[r²SCAN, against HSE06's band edges] MgCdBe2S4 (P2221, no. 17), S-site P (P(S)): depth of the deepest CTL from the closest band edge = 1.56 eV, acceptor level position above Ev = 1.56 eV, classical energy barrier to non-radiative capture at the defect = 2.70 eV, acceptor-related photoluminescence band maximum ħω_max = 2.09 eV
[r²SCAN, against HSE06's band edges] KSr4P2I3 (P-3m1, no. 164), I-site Te (Te(I)): depth of the deepest CTL from the closest band edge = 0.53 eV, acceptor level position above Ev = 0.53 eV, classical energy barrier to non-radiative capture at the defect = 1.95 eV